First-principles data

| crystal | symmetry | case | functional | remark | result |
|---|---|---|---|---|---|
| gas-phase ligand exchange Rh(hfac)(CO)2 + AlH3 → RhH(CO)2 + AlH2(hfac) | - | hfac: hexafluoroacetylacetonate | ωB97X-D3(BJ) | - | entropy of reaction at 298 K and 1 bar 43.3 J/(mol K); zero-point energy difference (products minus reactants) 4.6 kJ/mol |
| non-crystalline HfO2 with 6.7 surface OH groups per square nanometer | - | reaction Hf(NMe2)4 → HfC8H24N4(H)* (in which the surface's O-H bond parts, with what it took from the surface in brackets; Hf(NMe2)4 = tetrakis(dimethylamido)hafnium) at a full inhibitor layer of butylamine (bound by BuNH2 + OH* → C4H10N* + H2O; 4.2 per nm²), 10 Pa gas pressure, 1.19 nm² cell | transition-state theory on r²SCAN+rVV10 | not checked against measurements; a product has no bond to the surface, and might desorb; an unconfirmed saddle; one patch of a glass that a learned potential made; the product can fall back, so it assumes a further step that takes 1 s; with estimated vibrations | log10 of the site-normalised net rate (s⁻¹) at 150 °C, parallel reactions not considered -24.8; log10 of the site-normalised net rate (s⁻¹) at 250 °C, parallel reactions not considered -24.0; log10 of the site-normalised net rate (s⁻¹) at 350 °C, parallel reactions not considered -23.5 |
| gaseous TeH(OH) | - | - | PBE0-D3(BJ) | - | interatomic distance between the central tellurium atom and the hydrogen atom of the ligand 1.667 Å; interatomic distance between the central tellurium atom and the oxygen atom of the ligand 1.964 Å; intrinsic atomic orbital charge on the central Te 0.45 e; Bader partial charge on the Te centre 0.78 e |
| the gas-phase dissociation MgH(tBu) → MgH + tBu | - | - | CCSD(T)//ωB97X-D3(BJ) | not checked against measurements | D_0 2.13 eV |
| HfO2 (Pca2₁) doped with Ti at 12.5% of the cation sublattice | - | unstressed, a single quasi-random Hf28Ti4O64 supercell, uniform P reversal in which polar and spacer layers trade places | HSE06 on r²SCAN+rVV10 geometries | not checked against measurements; may be too low, as this method's own top may lie elsewhere | ΔEsw (switching barrier) 8.0 meV per formula unit |
| amorphous In-Ga oxide (In:Ga = 3:1) | - | In atom (bonded to 4 O; to 5 O without the defect; 2.59 Å from the defect) at an O vacancy (charge +2; the missing O was bonded to 2 In and 1 Ga; nearest metals In at 2.5 Å, In at 2.6 Å, Ga at 2.9 Å, Ga at 3.1 Å and In at 3.5 Å) | HSE06 on r²SCAN geometries | such values missed their lab check, which had only other elements; a learned potential made the glass | ¹¹⁵In C_Q 245 MHz |
| V3CAs | Cmcm, orthorhombic | r2SCAN-relaxed structure, a < c < b | r²SCAN with spin–orbit coupling + Boltzmann transport with a constant relaxation time | the same calculation in r2SCAN missed its lab check on Hall coefficients for a constant mean free path | 295 K ordinary Hall coeff. (low field, B along a, − for electrons, + for holes) -2.52 ×10⁻¹⁰ m³/C; ordinary low-field Hall coefficient RH for B ∥ b at 295 K (negative for electrons) -0.504 ×10⁻¹⁰ m³/C; 295 K low-field ordinary Hall coefficient (B along c, electrons negative, holes positive) -3.08 ×10⁻¹⁰ m³/C; low-field ordinary Hall constant at 295 K, averaged over field directions (positive if hole-like) -2.04 ×10⁻¹⁰ m³/C |
| hydroxylated m-ZrO2(-111) with 4.5 bridging OH/nm² | - | reaction O-H* + MoCl5 → O-MoCl4* + HCl at a full inhibitor layer of aniline (bound by aniline + OH* → C6H6N* + H2O; 2.3 per nm²), less one molecule per cell,, 1.33 nm² surface unit cell | r²SCAN+rVV10 | its electronic state is in doubt | Bader charge on the reacting O atom in the transition state -1.20 e; Bader charge on the reacting H atom in the transition state 0.61 e; Bader charge on the reacting Mo atom in the transition state 2.02 e; Bader charge on the reacting Cl atom in the transition state -0.70 e |
| a-InGaZnO (In:Ga:Zn = 2:1:1) | - | In atom (bonded to 6 O; to 5 O without the defect; 2.99 Å from the defect) at interstitial H (charge -1; as H on metal; nearest metals Ga at 1.8 Å, In at 2.1 Å, Zn at 2.6 Å, Zn at 2.7 Å and In at 3.0 Å) | HSE06 on r²SCAN geometries | such values missed their lab check, which had only other elements; a learned potential made the glass; usually not the lowest form at this charge | ¹¹⁵In C_Q 255 MHz |
| one Y atom on free-standing monolayer GaS with one S vacancy in the upper face | - | - | r²SCAN+rVV10 | this method missed its lab check; may not be converged; a lower state that displaces an atom of the sheet isn't counted | binding strength at the deepest site, measured from the isolated atom (positive if bound) 4.20 eV; formation energy at the most stable site, referenced to bulk Y 0.14 eV; most favorable site energy, adatom on the perfect sheet as reference -2.49 eV |
| non-crystalline SiO2 with 4.1 surface OH groups per square nanometer | - | reaction O-H* + MoCl5 → O-MoCl4* + HCl at a full inhibitor layer of bis(dimethylamino)dimethylsilane (bound by SiMe2(NMe2)2 + H* → SiC4H12N* + C2H7N; 2.1 per nm²), less one molecule per cell,, 10 Pa gas pressure, 1.45 nm² cell | transition-state theory on HSE06-D3(BJ)//r²SCAN+rVV10 | not checked against measurements; one patch of a glass that a learned potential made; the reference layer relaxed to a lower form; the slab has a lower form; with estimated vibrations | kB T² d ln k/dT for the reaction from the adsorbed state at 400 °C 0.89 eV; log10 of the rate constant from the adsorbed state in s⁻¹ at 400 °C 6.6; log10 kr (reverse reaction, kr in s⁻¹) at 400 °C 7.2; Arrhenius activation energy for product desorption into the gas phase at 400 °C 0.23 eV; base-10 logarithm of the product desorption rate constant in s⁻¹ at 400 °C 12.6; log10 of the reactive uptake coefficient at 400 °C -5.1 |
| amorphous Si3N4, surface groups: 4.3 NH2/nm² + 4.3 NH/nm² | - | (tert-butyl)(dimethylamino)dimethylsilane adsorbed, 1.16 nm² surface unit cell | rev-vdW-DF2//r²SCAN+rVV10 | not checked against measurements; one patch of a glass that a learned potential made; the slab has a lower form | E_ads of the molecule (negative = bound) -0.63 eV |
| low-density amorphous InGaZnO4 (5.53 g/cm³) | - | O atom (bonded to 2 In and 1 Ga; 3.13 Å from the defect) at an O vacancy holding two H (charge +2; as one H on metal and a hydroxyl; the missing O was bonded to 2 In and 2 Zn; nearest metals In at 1.9 Å, In at 2.1 Å, Zn at 2.4 Å, Zn at 3.1 Å and Ga at 3.6 Å) | r2SCAN | not checked against measurements; a learned potential made the glass; without the cell's charged background, about 0.2 eV higher per unit of positive charge; with the core hole its sign may differ | initial-state O 1s binding energy relative to the average for oxygen in the defect-free film -0.27 eV; O 1s BE shift (initial state only, same atom, defective minus pristine) 0.16 eV |
| diamond-cubic Ge | - | silicon interstitial (Si_i), charge state +2, free-carrier scattering neglected, defect concentration 1 × 10²⁰ cm⁻³ | HSE06 (partly with r²SCAN force constants) + T-matrix and Boltzmann transport | the same calculation in r2SCAN missed its lab check on dopants that give free carriers; from a small supercell, whose images affect the defect strongly | mean inverse phonon lifetime at 0.5 THz from defect-induced force-constant changes alone 0.0069 ns⁻¹; mean inverse phonon lifetime at 1 THz from defect-induced force-constant changes alone 0.11 ns⁻¹; mean inverse phonon lifetime at 1.5 THz from defect-induced force-constant changes alone 1.0 ns⁻¹; mean inverse phonon lifetime at 2 THz from defect-induced force-constant changes alone 36 ns⁻¹; mean inverse phonon lifetime at 3 THz from defect-induced force-constant changes alone 38 ns⁻¹; mean inverse phonon lifetime at 4 THz from defect-induced force-constant changes alone 230 ns⁻¹ |
| MoSi2-type Ti2Zn | - | at the r2SCAN equilibrium geometry | PBEsol | - | specific Sharvin conductance, (001) plane 0.628 ×10¹⁵ S/m²; specific Sharvin conductance, (100) plane 0.766 ×10¹⁵ S/m²; specific Sharvin conductance, (110) plane 0.741 ×10¹⁵ S/m²; specific Sharvin conductance, (101) plane 0.759 ×10¹⁵ S/m²; specific Sharvin conductance, (111) plane 0.740 ×10¹⁵ S/m² |
| polar Pca2₁ HfO2 containing Al on 6.25% of cation sites together with compensating O-site vacancies on 1.56% of O sites | - | (111)-oriented film at +1% epitaxial strain, biaxial, one Hf30Al2O63 special quasirandom structure, uniform switching in which polar layers become spacers and vice versa | HSE06 on r²SCAN+rVV10 geometries | - | calculated Eg (at the transition state) 5.41 eV |
| Ru2Si | Pnma, orthorhombic | randomly distributed Ru vacancies, 6.2 defects per 100 lattice sites, i.e. 9% of the Ru sublattice, static lattice, directionally averaged | LDA + Kubo-Greenwood on PBEsol geometries | not checked against measurements | residual (zero-temperature) resistivity 140 uOhm cm; residual electrical resistivity normalized by defect concentration 22 μΩ cm per % of sites |
| aqueous cleavage of the Si-H bond of SiH(SiH3)2-H (a cluster model of silicon) by HO2⁻ (keeping its O-O bond) | - | extra explicit waters: 3, etchant: 1 M, mechanism: associative | LC-ωPBE-D3(BJ)/SMD//B3LYP-D4 | this method missed its lab check; the change with temperature is unreliable | log10 of the pseudo-first-order Eyring rate constant per bond in s⁻¹ at 80 °C and 1 mol/L etchant -0.2 |
| a-InGaZnO (In:Ga:Zn = 4:2:3) | - | O atom (neighbours Zn at 1.95 Å (which has 5 O), In at 2.04 Å (5 O), In at 2.12 Å (6 O); 2.78 Å from the defect) at an O vacancy (charge 0; the missing O was bonded to 4 In; nearest metals In at 2.2 Å, In at 2.2 Å, In at 2.4 Å, In at 2.4 Å and In at 3.1 Å) | r²SCAN with half a core hole | such values missed their lab check; a learned potential made the glass | O K-edge onset energy relative to that of the same atom in the defect-free cell -1.08 eV; defect-induced shift of the same atom's O K-edge absorption centroid 0.00 eV |
| oxygen vacancy in amorphous In–Ga–Zn–O (In:Ga:Zn = 1:2:1) | - | - | HISS | a learned potential made the glass; not checked against measurements | standard deviation over sites of the Fermi level at which charge states +2 and 0 have equal formation energy 0.39 eV; standard deviation of the (+2/0) charge transition level over sites, after any downhill hop in each charge state 0.40 eV; SD over sites of the +2/0 charge transition level, without a site change between charge states 0.36 eV |
| the gas-phase ion-pair formation e⁻ + NbFCl4 → NbFCl3⁺ + Cl⁻ + e⁻ | - | - | r²SCAN-D4//ωB97X-D3(BJ) | not checked against measurements | thermochemical reaction threshold ΔE(0 K) 7.43 eV |
| reaction H2* → 2 H* on Al-terminated θ-CuAl2(001) precovered with 8.2 CH3 per nm² | - | 1.46 nm² surface supercell | optB88-vdW//rev-vdW-DF2 | not checked against measurements | reaction energy relative to isolated adsorbed species, without coadsorbate interactions -0.38 eV |
| substitutional Sc on Al sites at the Al3Sc(111)/O-terminated α-quartz SiO2(0001) coincidence interface | - | substituting on the most open Al site, one antisite atom per 0.87 nm², matched at 3:4 surface cells, rotated by 30°, SiO2 strained by 1.7% and 1.7% | r2SCAN | not checked against measurements; an idealized interface, with no sites tried inside the SiO2; the partner has distorted; a lower structure may exist | segregation energy from substitutional solution in the Al3Sc bulk (negative when the solute is bound) -0.24 eV |
| gas-phase reaction SeEt2 → SeHEt + C2H4 | - | - | r²SCAN-D4//PBE0-D3(BJ) | not checked against measurements | ΔH(298 K) of reaction 98.9 kJ/mol |
| amorphous In2O3 (a-In2O3) | - | In atom (bonded to 6 O; 2.87 Å from the defect) at interstitial H (charge -1; as a hydroxyl; nearest metals In at 2.9 Å, In at 2.9 Å, In at 2.9 Å, In at 3.0 Å and In at 3.0 Å) | r2SCAN | such values missed their lab check, which had only other elements; a learned potential made the glass; it may ionize in a larger cell; metals trap two of the electrons, and in HSE06 such forms are almost never as stable as charge +1; includes a lasting rearrangement of the glass | ¹¹⁵In C_Q 211 MHz; EFG asymmetry parameter η 0.53 |
| reaction Hf(N(CH3)2)2* → Hf(CH3NCH2)(N(CH3)2)* + H* on Si-terminated HfSi(210) (axes b < c < a) | - | - | harmonic transition-state theory on rev-vdW-DF2 | this method missed its lab check on barriers; the barrier may be too low, as DFT didn't follow the whole path | log10 of the forward rate constant in s⁻¹ at 200 °C 7.2; log10 of the forward rate constant in s⁻¹ at 300 °C 8.2; log10 of the forward rate constant in s⁻¹ at 400 °C 8.9; base-10 logarithm of the per-site reverse rate constant in s⁻¹ at 300 °C and unit coverages 8.0 |
| SiBr3I(a) → SiBr3(a) + I(a) on the Si-terminated (112) face of the tetragonal polymorph of MoSi2 | - | - | harmonic transition-state theory on optB88-vdW//rev-vdW-DF2 | the same calculation in rev-vdW-DF2 missed its lab check on barriers | base-10 logarithm of the per-site reverse rate constant in s⁻¹ at 300 °C and unit coverages -1.6; log10 of the probability of reaction per surface impingement from the gas at 300 °C 0.0 |
| free pair of neutral titanium and yttrium atoms | - | ΔE = E_pair − ΣE_atom, lowest electronic state identified | scalar-relativistic Hartree-Fock | not checked against measurements | two-body interaction energy at 0.6 Å separation 861.7 eV; two-body interaction energy at 0.7 Å separation 523.3 eV; two-body interaction energy at 0.8 Å separation 322.7 eV; two-body interaction energy at 0.9 Å separation 202.0 eV; two-body interaction energy at 1 Å separation 130.6 eV; two-body interaction energy at 1.1 Å separation 85.72 eV |
| gas-phase reaction BBr3 + H2O → BBr2(OH) + HBr | - | - | CCSD(T)//PBE0-D3(BJ) | not checked against measurements; the barrier from the reactants' complex may be much higher | ΔH‡ (298 K), one step, relative to separated reactants 34.5 kJ/mol |
| tetragonal (P42/nmc) HfO2 with Si on 6.25% of the cation sites | - | clamped to the polar phase's (001) plane at 0% biaxial strain, in its own lowest orientation, one quasi-random Hf30Si2O64 cell | r²SCAN+rVV10 | this method missed its lab check; the tetragonal cell is distorted, and is tetragonal only on average | mean static dielectric constant at fixed strain 28.0; static εzz at fixed strain, z along the film normal and the fourfold axis normal to z 32.4; lowest principal low-frequency permittivity at constant strain, electronic plus ionic 18.5; intermediate principal value of the clamped static dielectric tensor 31.0; largest principal static relative permittivity ε^S 34.6 |
| AlH2(N(CH3)2) on the Al/Sc-terminated Al3Sc(111) surface | - | - | rev-vdW-DF2 | this method missed its lab check on binding energies | harmonic ΔG_ads at 200 °C, 10 Pa -0.65 eV; harmonic ΔG_ads at 300 °C, 10 Pa -0.37 eV; harmonic ΔG_ads at 400 °C, 10 Pa -0.10 eV |
| conversion of adsorbed CH3N(CH3)CH2C(CH3)O and adsorbed oxygen into adsorbed CH3N(CH3)CH2C(CH2)O and adsorbed OH on Cu(111) | - | - | optB88-vdW//rev-vdW-DF2 | the same calculation in rev-vdW-DF2 missed its lab check; a lower minimum lies just before the saddle | activation barrier with respect to the separately adsorbed reactants 0.18 eV |